Simulation summary

AlN(0001) with 3/4 ML of F (1 ML = one per top-layer Al atom), surface Al atom (bonded to 3 N and F; 1.8 Å below the adsorbate-free surface's top heavy atom; Al-N 1.87 to 1.93 Å, Al-F 1.91 Å) beside intact adsorbed Hf(NMe2)4, areal coverage of 1.00 per square nanometer / HSE06 ΔSCF on r2SCAN+rVV10 geometries (remark: its lab check passed, but had no case like this; the slab has an unscreened polarization field; partly dissociated, with a bond stretched by over 18%; the slab's own field lowers the top's lines by roughly 0.55 eV against the substrate's; a bond of the surface opens) / XPS chemical shift of Al 2p3/2 from the substrate component: 0.82 eV
bare amorphous Al2O3, surface Al atom (bonded to 4 O, and to P of the adsorbate; 1.2 Å below the adsorbate-free surface's top heavy atom) beside intact adsorbed PH3, coverage 0.90 per nm² / r2SCAN ΔSCF on r2SCAN+rVV10 geometries (remark: its lab check passed, but had no case like this; one small patch, and a learned potential made the glass) / XPS chemical shift of Al 2p3/2 from the substrate component: 0.21 eV / Al 2p3/2 core-level shift excluding final-state screening, relative to the same line of the substrate: 0.22 eV / relaxation contribution to the Al 2p3/2 chemical shift with respect to the substrate peak: -0.01 eV